DFT results

- AlCa (No. 139): r2SCAN reflectance (450 nm) 55 %, reflectance (550 nm) 61 %, reflectance (633 nm) 60 %, reflectance (650 nm) 60 %
- GaY5S4 (No. 87): r2SCAN reflectance (450 nm) 32 %, reflectance (550 nm) 36 %, reflectance (633 nm) 42 %, reflectance (650 nm) 43 %